Computed values

| Compound | Space group | System | Method | Remark | Result |
|---|---|---|---|---|---|
| splitting of chemisorbed HCN into adsorbed CN and a hydrogen adatom on Al-terminated Al3Ta(110) | - | - | optB88-vdW//rev-vdW-DF2 | not checked against measurements | reaction energy relative to isolated adsorbed species, without coadsorbate interactions 0.43 eV |
| AlHCl2 on Al/Ni-terminated NiAl(110) | - | - | optB88-vdW//rev-vdW-DF2 | the same calculation in rev-vdW-DF2 missed its lab check | adsorption energy E_ads (negative = bound) -1.85 eV; formation energy relative to Al(s), HCl(g) and H2(g) -3.76 eV |
| amorphous In-Ga-O with In:Ga = 1:2 | - | O atom (bonded to 2 In and 2 Ga; 3.32 Å from the defect) at an O vacancy (charge +2; the missing O was bonded to 1 In and 2 Ga; nearest metals Ga at 2.1 Å, In at 2.1 Å, Ga at 2.2 Å, Ga at 2.6 Å and Ga at 3.4 Å) | HSE06 on r2SCAN geometries | such values missed their lab check; a learned potential made the glass; includes a lasting rearrangement of the glass | ¹⁷O NMR quadrupolar coupling parameter C_Q -3.66 MHz |
| amorphous 10:1:1 indium-gallium-zinc oxide | - | O atom (bonded to 2 Ga and 1 Zn; 2.21 Å from the defect) at interstitial H (charge -1; as a hydroxyl; nearest metals Ga at 2.4 Å, In at 2.4 Å, Zn at 2.6 Å, In at 2.8 Å and In at 3.1 Å) | r2SCAN | not checked against measurements; a learned potential made the glass; metals trap two of the electrons, and in HSE06 such forms are almost never as stable as charge +1; includes a lasting rearrangement of the glass; without the cell's charged background, about 0.2 eV higher per unit of positive charge; with the core hole its sign may differ | initial-state contribution to the O 1s binding energy shift from the average over O atoms in the defect-free film 0.52 eV; initial-state O 1s core-level shift (CLS) from the same atom's binding energy in the pristine structure 0.10 eV |
| monoclinic Ga2O3 (β phase, C2/m) with a substitutional Sb density of 9.5×10²⁰/cm³ (2.5% of the Ga lattice sites) | - | periodic array of neutral dopants, site beside 6 O, at the undoped r2SCAN lattice, site symmetry m, no spin-orbit coupling | TASK on r2SCAN geometries | not checked against measurements | theoretical mean energy of the Sb s level in the gap (above the valence band edge) 2.62 eV; theoretical bottom of the Sb s level in the gap (above the valence band edge) 2.50 eV; theoretical top of the Sb s level in the gap (above the valence band edge) 2.65 eV; filling of the Sb s level in the gap 100 %; share on Sb of the Sb s level in the gap 36 % |
| monoclinic (P21/c) Hf0.25Zr0.75O2 with Ce on 6.25% of the cation sites | - | stress-free, one quasi-random Zr23Hf7Ce2O64 cell | HSE06 | - | mean static dielectric constant at fixed strain 19.5; smallest principal component of the clamped static dielectric tensor 16.6; intermediate principal component of the static permittivity tensor (clamped) 20.1; largest principal static dielectric constant at fixed strain 21.8 |
| vacant O site in amorphous In–Zn oxide (In:Zn = 1:3) | - | mean over sites | DD-PBE0 | a learned potential made the glass; not checked against measurements; only 14 of 28 sites gave a value; in r2SCAN it would probably ionise first at most sites; a larger cell would probably lower r2SCAN's barrier at most sites | Em,min for one vacancy hop, q = 0 1.49 eV |
| OH-terminated amorphous InGaZnO4 (6.9 OH nm⁻²) | - | tetrakis(dimethylamido)hafnium adsorbed on a full inhibitor layer of aniline (bound by aniline + OH* → C6H6N* + H2O; 4.3 per nm²), 1.16 nm² cell | transition-state theory on HSE06-D3(BJ)//r2SCAN+rVV10 | not checked against measurements; one patch of a glass that a learned potential made; the slab has a lower form; with estimated vibrations | Arrhenius E_des for intact molecular desorption at 250 °C 0.75 eV; log10 of the molecular desorption rate constant in s⁻¹ at 150 °C 10.2; log10 of the molecular desorption rate constant in s⁻¹ at 250 °C 11.9; log10 of the molecular desorption rate constant in s⁻¹ at 350 °C 13.0 |
| H2S adsorbed on hydroxylated α-Al2O3(0001), with 5.1 terminal OH and 5.1 bridging OH per nm² | - | coverage 0.73 per nm², intact | rev-vdW-DF2//r2SCAN+rVV10 | not checked against measurements | adsorption energy (negative if bound) -0.43 eV |
| methylated amorphous SiO2 as a model for SiOCH, with 2.8 Si–CH3 nm⁻² and 1.4 OH nm⁻² | - | reaction O-H* + Ru(dmpd)2 → O-Ru(dmpd)* + Hdmpd (Ru(dmpd)2 = bis(2,4-dimethylpentadienyl)ruthenium) at a full inhibitor layer of acetic acid (bound by AcOH + OH* → C2H3O2* + H2O; 0.7 per nm²), 1.45 nm² cell | ωB97M-V//r2SCAN+rVV10 | not checked against measurements; one patch of a glass that a learned potential made; the slab may have a lower form | final-state energy with products adsorbed, relative to reactants at infinite separation 1.66 eV; energy of the separated products relative to the separated reactants 1.55 eV |
| gas-phase reaction Ni(CO)2 → Ni(CO) + CO | - | - | PBE0-D3(BJ) | - | reactant Ni-C distance to the leaving group 1.748 Å; overall Wiberg-Mayer bond order between the leaving ligand and the rest of the complex 0.86; relaxed force constant of the breaking bond 280 N/m; net Bader charge on the leaving group in the reactant -0.18 e; De to unrelaxed fragments 207 kJ/mol |
| 4H-silicon carbide | P63mc, hexagonal | Ti_Si-V_C complex, on the hexagonal site of C and the quasi-cubic site of Si, net spin 1 μB at charge +1 and 0 μB at charge 0 | HISS + one-dimensional multiphonon theory with HSE06 coupling | the spin is unsure; a lower electronic state was found; such values missed their lab check badly, and real capture can be far faster | direct non-radiative multiphonon capture cross-section for holes at 300 K, defect initially in charge state 0 3.1e-21 cm² |
| otherwise H-covered Si(110) | - | band of the Si-H stretch of SiH bonded to Ge and two Si (one mode per cell) at the reacting site before the step Cl* + H* → HCl(g) (at two bonded surface atoms (Si-Cl and Ge-H)), 1.3 nm² cell | PBEsol | not checked against measurements; rough, from few k-points | in-plane infrared intensity Ix + Iy per cell 65 km/mol |
| amorphous In-Zn-O with In:Zn = 1:5 | - | O atom (bonded to 1 In and 3 Zn; to 1 In and 2 Zn without the defect; 3.61 Å from the defect) at interstitial H (charge -1; as a hydroxyl; nearest metals Zn at 2.4 Å, Zn at 2.5 Å, In at 2.6 Å, Zn at 2.7 Å and In at 2.9 Å) | r2SCAN | such values missed their lab check; a learned potential made the glass; it may ionize in a larger cell; metals trap two of the electrons, and in HSE06 such forms are almost never as stable as charge +1 | ¹⁷O NMR quadrupolar coupling parameter C_Q 4.14 MHz; quadrupolar asymmetry parameter ηQ 0.26 |
| amorphous In-Zn oxide (In:Zn = 2:1) | - | O atom (bonded to 3 In and 1 Zn; 2.61 Å from the defect) at an O vacancy (charge 0; the missing O was bonded to 3 In and 1 Zn; nearest metals In at 1.7 Å, Zn at 1.8 Å, In at 2.2 Å, In at 3.0 Å and In at 3.3 Å) | HSE06 on r2SCAN geometries | such values missed their lab check; a learned potential made the glass; it may ionize in a larger cell | ¹⁷O NMR quadrupolar coupling parameter C_Q 2.01 MHz |
| non-crystalline Si3N4 with 4.3 surface NH2 and 4.3 surface NH per square nanometer | - | bis(cyclopentadienyl)dimethylhafnium adsorbed on a full inhibitor layer of acetylacetone (enol) (bound by Hacac + NH2* → C5H7O2* + NH3; 3.4 per nm²), 1.16 nm² cell | r2SCAN+rVV10 | one patch of a glass that a learned potential made; the slab has a lower form | shortest H–O distance between the molecule and an inhibitor (H in the molecule, O in the inhibitor) 2.42 Å; Δz of the precursor's Hf from the undisturbed layer's top heavy atom, positive above it 2.8 Å; net Bader charge on the adsorbed molecule 0.00 e |
| iridium | Fm-3m, cubic | freestanding 0.68 nm thick membrane with (110) surface orientation, made, 5 atomic layers, with 9.5 N atoms/nm² adsorbed in an ordered layer on the top face, 300 K, current along [001] | PBEsol on rescaled r2SCAN geometries | not checked against measurements | ballistic conductance per unit width 9.18 G₀/nm; ballistic conductance per unit area 1.05 ×10¹⁵ S/m²; specific ballistic conductance (G/A) divided by its bulk value 0.510; relative conductivity σ/σ_bulk (constant-τ approximation, same τ for both) 0.188 |
| amorphous Si2N2O | - | one Ar atom, at one cell's bottleneck, in a ring of 5 Si, 4 N and 1 O atoms, centred 1.82 Å from the nearest atom of the undisturbed glass, closest contact Ar to O 2.37 Å | transition-state theory on r2SCAN+rVV10 | not checked against measurements; a learned potential made the glass; uncertain by an order of magnitude or more; a real film may be far more permeable | log10 P at 25 °C for that cell (dilute-gas permeability P in mol/(m·s·Pa)) -109.1; log10 P at 200 °C for that cell (dilute-gas permeability P in mol/(m·s·Pa)) -74.1; log10 P at 400 °C for that cell (dilute-gas permeability P in mol/(m·s·Pa)) -56.4; log10 P at 900 °C for that cell (dilute-gas permeability P in mol/(m·s·Pa)) -38.6 |
| the reaction CH3C* → CH3* + C* on Mo(111) | - | - | harmonic transition-state theory on rev-vdW-DF2 | this method missed its lab check on barriers | log10 of the rate constant of the forward reaction in s⁻¹ at 200 °C 2.7; log10 of the rate constant of the forward reaction in s⁻¹ at 300 °C 4.6; log10 of the rate constant of the forward reaction in s⁻¹ at 400 °C 5.9; log10 of the backward rate constant in site⁻¹ s⁻¹ at 300 °C and unit coverages 4.3 |
| the reaction CH2CH* → CH2* + CH* on Rh(111) | - | - | optB88-vdW//rev-vdW-DF2 | the same calculation in rev-vdW-DF2 missed its lab check | barrier height from the adsorbed reactant to the transition state 0.93 eV |
| gaseous Ge(dmamp)2 | - | name: bis(1-dimethylamino-2-methyl-2-propoxo)germanium | ωB97M-V//ωB97X-D3(BJ) | - | rms radius of the hole orbital for vertical ionization 2.2 Å |
| Al3Ni | Pnma | off-center Cl on Ni's site | LAK + defect scattering theory | not checked against measurements | isotropic average of the dilute-limit defect resistivity per at.% 46.2 μΩ cm per at.% |
| gas-phase reaction Ru(EtCp)2 + SiH(NH2)3 → RuH(EtCp) + Si(NH2)3(cyclo[C(CH2CH3)CHCHCHCH]) | - | second reactant: a molecular model of a hydride on nitride; surface modeled: silicon nitride | PBE0-D3(BJ)//ωB97X-D3(BJ) | not checked against measurements; the saddle lies below the separated products; another of the model's groups binds in the highest saddle, which may lie too low | activation enthalpy at 298 K relative to the separated reactants on the singlet surface 204.3 kJ/mol |
| N-substituted t-phase ZrO2 (space group P42/nmc), 3.12% of anion sites N, 1.56% of O sites vacant for charge compensation | - | clamped to the polar phase's (001) plane at +2% biaxial strain, in its own lowest orientation, Zr32O61N2 cell | PBEsol | not checked against measurements; the tetragonal cell is distorted, and is tetragonal only on average | theoretical bandgap (counting any defect levels) 3.32 eV |